First-principles data

crystal & symmetry & case & theory & remark & result \\
\hline
monoclinic hafnium(IV) oxide & - & O-site vacancy paired with S incorporated on the O sublattice, first O site 3-coordinate by Hf, mean 2.08 Å, second O site 3-coordinate by Hf, mean 2.08 Å, spin-only moments 1 μB (charge +3) and 0 μB (charge +2), charge +3 in a higher-lying local minimum & r²SCAN & it has rearranged away from the named sites; one charge is never the lowest (negative U); such energies were too low in their lab check & vertical emission energy for radiative capture of an electron by the defect in charge state +3 3.40 eV \\
gallium monophosphide & - & Rh incorporated on the Ga sublattice, overall spin moment 3 μB when the defect charge is -1, 2 μB when it is -2 & HISS & such values missed their lab check & vertical emission energy for radiative capture of an electron by the defect in charge state -1 0.29 eV; vertical photoionization energy for electron emission from charge state -2 0.68 eV; vertical transition energy for radiative hole capture, initial charge state -2 1.86 eV; vertical photoionization energy for hole emission from charge state -1 2.25 eV \\
α-aluminum(III) oxide & R3̄c, no. 167 & O-site vacancy paired with C incorporated on the O sublattice, net spin moment: 1 μB for charge -1, 0 μB for charge -2, metastable defect configuration for charge -1 & HSE & such energies were too low in their lab check & vertical emission energy for radiative capture of an electron by the defect in charge state -1 1.89 eV; vertical photoionization energy for electron emission from charge state -2 4.58 eV; vertical transition energy for radiative hole capture, initial charge state -2 3.53 eV; vertical photoionization energy for hole emission from charge state -1 6.22 eV \\
hafnium zirconate & Pc, no. 7 & C incorporated on the O sublattice, O position, neighbour shell 1 Hf + 2 Zr averaging 2.11 Å, spin moment 1 μB at q = +1, 0 μB at q = 0, metastable at q = +1 & r²SCAN & one charge is never the lowest (negative U); such energies were too low in their lab check & vertical emission energy for radiative capture of an electron by the defect in charge state +1 1.22 eV; vertical photoionization energy for electron emission from charge state 0 3.27 eV \\
β-Ga2O3 & C2/m & vanadium (V, which isn't a vacancy) on Ga's site, on the Ga site with 4 O neighbours at a mean 1.84 Å, net spin 0 μB at charge +2 and 1 μB at charge +1, in a metastable form at charge +1 & HSE & the host also self-traps holes; such energies were too low in their lab check & vertical transition energy for radiative hole capture, initial charge state +1 0.65 eV; vertical photoionization energy for hole emission from charge state +2 3.25 eV \\
zinc-blende SiGe & - & Ge-site vacancy paired with C incorporated on the Si sublattice, ordered alloy, total magnetic moment 1 μB for q = -1 and 0 μB for q = -2 & DD-r2SCAN & the same atoms are lower as another defect; such values missed their lab check & vertical emission energy for radiative capture of an electron by the defect in charge state -1 0.08 eV; vertical photoionization energy for electron emission from charge state -2 0.39 eV; vertical transition energy for radiative hole capture, initial charge state -2 0.71 eV; vertical photoionization energy for hole emission from charge state -1 1.01 eV \\
α-quartz SiO2 & P3221 & C on O's site next to a vacancy of O, net spin 1 μB at charge +3 and 0 μB at charge +2, in a metastable form at charge +2 & DD-r2SCAN & one charge is never the lowest (negative U); a lower electronic state was found; the pair isn't bound at some charges; an unsure charge correction; such values missed their lab check & vertical emission energy for radiative capture of an electron by the defect in charge state +3 4.34 eV; vertical photoionization energy for electron emission from charge state +2 9.12 eV; vertical transition energy for radiative hole capture, initial charge state +2 1.46 eV; vertical photoionization energy for hole emission from charge state +3 6.24 eV \\
monoclinic zirconium(IV) oxide & - & Ti incorporated on the Zr sublattice, overall spin moment 0 μB when the defect charge is 0, 1 μB when it is -1 & HSE & the host also self-traps holes; such energies were too low in their lab check & vertical transition energy for radiative hole capture, initial charge state -1 2.71 eV; vertical photoionization energy for hole emission from charge state 0 4.79 eV \\
cubic yttrium sesquioxide & - & interstitial O, overall spin moment 1 μB when the defect charge is -1, 0 μB when it is -2 & DD-r2SCAN & one charge is never the lowest (negative U); such values missed their lab check & vertical emission energy for radiative capture of an electron by the defect in charge state -1 2.68 eV; vertical photoionization energy for electron emission from charge state -2 5.85 eV \\
aluminium nitride & - & Au incorporated on the Al sublattice, overall spin moment 2 μB when the defect charge is 0, 1 μB when it is -1 & r²SCAN & such energies were too low in their lab check & vertical emission energy for radiative capture of an electron by the defect in charge state 0 2.80 eV; vertical photoionization energy for electron emission from charge state -1 3.82 eV; vertical transition energy for radiative hole capture, initial charge state -1 1.08 eV; vertical photoionization energy for hole emission from charge state 0 2.11 eV \\
wurtzite GaN & P63mc & Li on Ga's site next to interstitial F, net spin 1 μB at charge 0 and 0 μB at charge -1 & DD-r2SCAN & the same atoms are lower as another defect; such values missed their lab check & vertical emission energy for radiative capture of an electron by the defect in charge state 0 1.56 eV; vertical photoionization energy for electron emission from charge state -1 3.09 eV; vertical transition energy for radiative hole capture, initial charge state -1 0.60 eV; vertical photoionization energy for hole emission from charge state 0 2.13 eV \\
zinc telluride & - & Ni incorporated on the Zn sublattice, overall spin moment 2 μB when the defect charge is 0, 1 μB when it is -1 & DD-r2SCAN & such values missed their lab check & vertical emission energy for radiative capture of an electron by the defect in charge state 0 1.07 eV; vertical photoionization energy for electron emission from charge state -1 1.40 eV; vertical transition energy for radiative hole capture, initial charge state -1 1.09 eV; vertical photoionization energy for hole emission from charge state 0 1.42 eV \\
diamond cubic Si & Fd-3m & Zn on Si's site next to interstitial O, net spin 0 μB at charge 0 and 1 μB at charge -1, in a metastable form at charge 0 & DD-r2SCAN & such values missed their lab check & vertical emission energy for radiative capture of an electron by the defect in charge state 0 0.18 eV; vertical photoionization energy for electron emission from charge state -1 0.79 eV; vertical transition energy for radiative hole capture, initial charge state -1 0.36 eV; vertical photoionization energy for hole emission from charge state 0 0.97 eV \\
gallium monoarsenide & - & F incorporated on the As sublattice, overall spin moment 1 μB when the defect charge is +1, 0 μB when it is 0 & HISS & one charge is never the lowest (negative U); it has rearranged away from the named sites; such values missed their lab check & vertical emission energy for radiative capture of an electron by the defect in charge state +1 0.28 eV; vertical photoionization energy for hole emission from charge state +1 1.44 eV \\
rutile titanium(IV) oxide & P4₂/mnm, no. 136 & Mn incorporated on the Ti sublattice, overall spin moment 3 μB when the defect charge is 0, 4 μB when it is -1 & DD-r2SCAN & depends on the cell's size; the host also self-traps holes; such values missed their lab check & vertical transition energy for radiative hole capture, initial charge state -1 0.67 eV; vertical photoionization energy for hole emission from charge state 0 2.78 eV \\
4H-carborundum & - & interstitial H atom paired with Al incorporated on the Si sublattice, Si(k) site, total magnetization 1 μ_B (q = -1) and 0 μ_B (q = -2) & DD-r2SCAN & one charge is never the lowest (negative U); the pair isn't bound at some charges; such values missed their lab check & vertical emission energy for radiative capture of an electron by the defect in charge state -1 0.91 eV; vertical photoionization energy for electron emission from charge state -2 2.43 eV; vertical transition energy for radiative hole capture, initial charge state -2 1.07 eV; vertical photoionization energy for hole emission from charge state -1 2.59 eV \\
germanium & - & divacancy, overall spin moment 1 μB when the defect charge is -1, 2 μB when it is -2 & DD-r2SCAN & the spin is unsure; a lower electronic state was found; less sure for a partly filled level; depends on the cell's size; such values missed their lab check & vertical emission energy for radiative capture of an electron by the defect in charge state -1 0.42 eV; vertical photoionization energy for electron emission from charge state -2 0.45 eV; vertical transition energy for radiative hole capture, initial charge state -2 0.25 eV; vertical photoionization energy for hole emission from charge state -1 0.29 eV \\
indium gallium zinc oxide & P2/m, no. 10 & interstitial H atom paired with an In-site vacancy, cation-ordered model, 6-fold O-coordinated In site, mean neighbour distance 2.19 Å, spin moment 1 μB at charge -1 and 0 μB at charge -2 & HISS & such values missed their lab check & vertical emission energy for radiative capture of an electron by the defect in charge state -1 0.82 eV; vertical photoionization energy for electron emission from charge state -2 3.45 eV; vertical transition energy for radiative hole capture, initial charge state -2 0.59 eV; vertical photoionization energy for hole emission from charge state -1 3.22 eV \\
alpha-quartz germanium(IV) oxide & - & N incorporated on the O sublattice, overall spin moment 1 μB when the defect charge is 0, 0 μB when it is -1 & HSE & such energies were too low in their lab check & vertical emission energy for radiative capture of an electron by the defect in charge state 0 0.89 eV; vertical photoionization energy for electron emission from charge state -1 3.18 eV; vertical transition energy for radiative hole capture, initial charge state -1 2.41 eV; vertical photoionization energy for hole emission from charge state 0 4.69 eV \\
beta-trisilicon tetranitride & - & Tc incorporated on the Si sublattice, overall spin moment 2 μB when the defect charge is +1, 1 μB when it is 0 & HISS & such values missed their lab check & vertical emission energy for radiative capture of an electron by the defect in charge state +1 4.02 eV; vertical photoionization energy for electron emission from charge state 0 5.31 eV; vertical transition energy for radiative hole capture, initial charge state 0 1.31 eV; vertical photoionization energy for hole emission from charge state +1 2.60 eV \\
sinoite (disilicon dinitride oxide) & - & Fe incorporated on the Si sublattice, overall spin moment 4 μB when the defect charge is 0, 5 μB when it is -1 & HSE & such energies were too low in their lab check & vertical emission energy for radiative capture of an electron by the defect in charge state 0 4.65 eV; vertical photoionization energy for electron emission from charge state -1 6.20 eV; vertical transition energy for radiative hole capture, initial charge state -1 0.39 eV; vertical photoionization energy for hole emission from charge state 0 1.94 eV \\
hexagonal lanthanum sesquioxide & P3̄m1, no. 164 & Sb incorporated on the La sublattice, net spin moment: 0 μB for charge +2, 1 μB for charge +1, metastable defect configuration for charge +2 & r²SCAN & one charge is never the lowest (negative U); the host also self-traps holes; such energies were too low in their lab check & vertical transition energy for radiative hole capture, initial charge state +1 0.07 eV; vertical photoionization energy for hole emission from charge state +2 2.53 eV \\
rhombohedral lanthanum aluminium oxide & R3̄c, no. 167 & Bi incorporated on the Al sublattice, overall spin moment 0 μB when the defect charge is +2, 1 μB when it is +1 & r²SCAN & one charge is never the lowest (negative U); such energies were too low in their lab check & vertical emission energy for radiative capture of an electron by the defect in charge state +2 0.79 eV; vertical photoionization energy for electron emission from charge state +1 3.28 eV; vertical transition energy for radiative hole capture, initial charge state +1 1.11 eV; vertical photoionization energy for hole emission from charge state +2 3.60 eV \\
cubic boron monoarsenide & - & Ni incorporated on the B sublattice, overall spin moment 3 μB when the defect charge is 0, 2 μB when it is -1 & DD-r2SCAN & such values missed their lab check & vertical emission energy for radiative capture of an electron by the defect in charge state 0 1.07 eV; vertical photoionization energy for electron emission from charge state -1 1.39 eV; vertical transition energy for radiative hole capture, initial charge state -1 0.49 eV; vertical photoionization energy for hole emission from charge state 0 0.81 eV \\